Computed values

According to Hartree-Fock, the neutral point defect V$_\text{Si}$ (site 1 of 2) in TiSi$_3$O$_8$ in #5 (24-atom cell) has a total spin moment per cell of 2 μB and a maximum local spin moment of 0.788 μB. At the r2SCAN meta-GGA level, Si substituting for Al (site 2 of 3) in In2Ga2Al3N7 in R3m (16.7% Si) (remark: doubtful) shows a total spin moment per cell of 0.388 μB and a maximum local spin moment of 0.049 μB. At the OFR2 level, a neutral Rh vacancy in NiRhF6 in R-3 (32-atom cell) shows a total spin moment per cell of 9 μB and a maximum local spin moment of 1.746 μB. At the DFT-LDA level, the point defect As$_\text{S}$ (next to 1 Th) in Cs$_2$BaThS$_4$ in #10 (25% As) (remark: doubtful) shows a total spin moment per cell of 0.335 μB and a maximum local spin moment of 0.169 μB. At the DFT (PBEsol) level, the neutral point defect Ga$_\text{P}$ (next to 1 Ga and 3 In) in InGa$_2$P$_3$ in #31 (24-atom cell) (remark: doubtful) shows a total spin moment per cell of 0.207 μB and a maximum local spin moment of 0.023 μB. According to DFT-LDA, the neutral point defect Ag$_\text{Cu}$ (site 1 of 2) in AgCu$_4$F$_8$ in #12 (26-atom cell) has a total spin moment per cell of 4.516 μB and a maximum local spin moment of 0.574 μB. According to mTASK, the point defect Na$_\text{Nb}$ in fergusonite lutetium niobate (1 in 4) has a total spin moment per cell of 4 μB and a maximum local spin moment of 0.759 μB. According to r2SCAN+rVV10, the neutral point defect v$_\text{Se}$ (site 4 of 4) in Mo$_3$VSe$_8$ in #187 (36-atom cell) has a total spin moment per cell of 2.967 μB and a maximum local spin moment of 1.084 μB. At the r2SCAN+rVV10 level, a neutral Bi vacancy (6-fold site) in MnBi2S4 in C2/m (28-atom cell) (remark: not the ground state) shows a total spin moment per cell of 17 μB and a maximum local spin moment of 4.412 μB. At the r2SCAN+rVV10 level, the point defect Co$_\text{Ag}$ in LaAgCdP$_2$ in #156 (1 in 9) shows a total spin moment per cell of 2 μB and a maximum local spin moment of 1.878 μB. At the DFT (PBEsol) level, the neutral point defect Os$_\text{i}$ in BaOsCoO$_6$ in #149 (27-atom cell) shows a total spin moment per cell of 1.021 μB and a maximum local spin moment of 0.248 μB. According to r2SCAN meta-GGA, P substituting for Se in RbFeSe2 in C2/c (1 in 16) has a total spin moment per cell of 1 μB and a maximum local spin moment of 3.429 μB.